Calculated properties

When the (100) face of MnAuAg (No. 107) (film thickness 5.0 Å) is calculated with HSE06 hybrid DFT, the calculated E$_{g}$ is 0.0 eV. We ran PBEsol+DMFT on the (100) face of ScNi$_{2}$P$_{2}$ (No. 139) (film thickness 3.7 Å) and found that its calculated E$_{g}$ is 0.0 eV. We ran r²SCAN+rVV10 on the (001) surface of NiBiSe (P213) (6.1 Å film) and found that its calculated E$_{g}$ is 0.2 eV. We ran RS-DDH on Sr$_{4}$PoS$_{3}$ (No. 221) and found that its calculated E$_{g}$ is 3.4 eV. When ordered Hg$_{0.5}$Zn$_{0.5}$O (No. 166) is calculated with PBE0, the calculated E$_{g}$ is 3.1 eV. When ScAlV$_{2}$O$_{8}$ (No. 119) is calculated with HSE06 hybrid DFT, the calculated E$_{g}$ is 4.2 eV. When the (010) surface of Sr3ZnIn (Cmcm) (10.8 Å film) is calculated with v2-sregTM, the calculated E$_{g}$ is 0.0 eV. When a thin film exposing the (110) face of Ba$_{3}$Ag$_{5}$ (≈9 Å thick, Ba → Ca substitution at the outermost Ba sites) is calculated with AM05, the calculated E$_{g}$ is 0.0 eV. When the (11-20) surface of Hf2TiNbN4 (R3m) (4.7 Å film) is calculated with HSE06 hybrid DFT, the calculated E$_{g}$ is 0.0 eV. When Ga6P5Sb (Cm) is calculated with HISS, the calculated E$_{g}$ is 1.4 eV. When the (010) face of Ge$_{3}$Se$_{2}$Te (No. 11) (film thickness 8.1 Å) is calculated with HSE06 hybrid DFT, the calculated E$_{g}$ is 0.9 eV. When the (010) face of Pb$_{4}$SnS$_{4}$Se (No. 8) (film thickness 4.2 Å) is calculated with DFT-LDA, the calculated E$_{g}$ is 1.5 eV.